DFT results

Ga2InAsSb2 (space group #44)
functional: PET-OMat-S (machine-learned potential)
V/N: 29.8 Å^3/atom

Sn2OH2 (space group #12), +1.5% biaxial strain parallel to (010), zero out-of-plane strain
functional: rev-vdW-DF2
theoretical minimum vertical band gap: 0.404 eV

W2MoN3 (space group #187)
functional: GGA-PBEsol
ρ0λ within the basal plane: 6.064 10⁻¹⁶ Ω m²
ρ × λ parallel to the c axis: 6.158 10⁻¹⁶ Ω m²
Poisson's ratio (Hill): 0.306
polycrystalline longitudinal sound velocity: 6.657 km/s
aggregate shear-wave velocity VS: 3.519 km/s
Debye temperature from elastic constants: 542.5 K

LiHfZr2 (space group #25), uniaxial strain ∥ [001]: -1.5%
functional: GGA-PBEsol
d_max from Li to its first coordination shell: 3.176 Å
mean lateral strain ε_lat: 0.489 %